Computed values

At the r2SCAN level, Ag2Pd5Ta (space group I4/mmm) shows a mean Bader charge (Ta) of 1.65 e, a mean Bader charge (Pd) of -0.35 e and a mean Bader charge (Ag) of 0.06 e.
According to r2SCAN, Ru2NaP2 (space group I4/mmm) has an interband ε2 (3 eV) of 13 and an interband ε2 (5 eV) of 9.5.
At the r2SCAN level, Al5Ir2Y (space group Immm) shows a plasma frequency of 4.82 eV, a rms Fermi velocity of 6.03 ×10⁵ m/s, a resistivity times mean free path of 13.9 ×10⁻¹⁶ Ω m², a lowest plasma frequency of 4.33 eV, a highest plasma frequency of 5.30 eV and a resistivity times mean free path along best axis of 11.4 ×10⁻¹⁶ Ω m².
According to r2SCAN, Rh2YLaB2N2 (space group P4mm) has a field gradient Vzz (Rh) of 20.5 ×10²¹ V/m² and a field gradient's asymmetry (Rh) of 0.06.
According to r2SCAN, Ru2CrNb3 (space group Cmmm) has a mean Bader basin volume (Nb) of 13.9 Å³, a mean Bader basin volume (Cr) of 13.1 Å³ and a mean Bader basin volume (Ru) of 18.7 Å³.
According to r²SCAN+U, MnAg3Cl6 (space group P2_1/c) has a volume of 22.0 Å³/atom.
At the r2SCAN level, Ga2Pd5Sc (space group I4/mmm) shows a unscreened plasma energy of free electrons of 3.84 eV, a least unscreened plasma energy over polarisations of 3.13 eV, a sunlight absorbed by an opaque piece of 44 %, a daylight through a 10 nm film of 19 %, a width of hyperbolic range of 0.00 eV and a mean interband ε2 from 800 to 2500 nm of 31.
According to r²SCAN+rVV10, C10H11N3O (space group Cc) has an elastic constant (C46) of 3.5 GPa.
At the r²SCAN+rVV10 level, HgEuBaTe3 (space group Cmcm) shows a states at Fermi level with spin-orbit coupling of 0.40 per eV per atom.
According to r2SCAN, CuIr4B3 (space group Pmmm) has a unscreened plasma energy of free electrons of 5.30 eV, a least unscreened plasma energy over polarisations of 2.64 eV, a sunlight absorbed by an opaque piece of 44 %, a daylight through a 10 nm film of 27 %, a width of hyperbolic range of 0.00 eV and a mean interband ε2 from 800 to 2500 nm of 24.
At the r²SCAN+U+rVV10 level, Fe2VBr8 (space group C2/m) shows a volume of 29.4 Å³/atom.
According to r2SCAN, AgKRbF6 (space group Cm) has an energy above hull of 4 meV/atom, a cohesive energy of 3.10 eV/atom and a density of 4.06 g/cm³.